Calculated properties

crystal; space group; system; method; remark; result
Ba2SbGeAs; P21/m, No. 11; on the lattice of Ba2SbSnAs; TASK; -; calculated electronic band gap 0.15 eV
MgZrF6 (magnesium fluorozirconate); Fm-3m, No. 225; -; HSE06+BSE; -; "electron–hole binding energy of the lowest direct excitonic state 3.670 eV; lowest optically allowed excitonic transition energy 6.616 eV; refractive index n at 589 nm with electron-hole interaction 1.464"
Mn4WIn3; P4/mmm, No. 123; on the lattice of Ti4WIn3; r²SCAN; -; "DOS within ~0.2 eV of E_F 0.626 states/eV per atom; spin polarization near the Fermi level 1.72 %; largest on-site spin moment 3.959 μ_B"
cubic silver tantalate; -; on the lattice of KTaO3; HSE06; doubtful; CBM effective mass 0.37 m0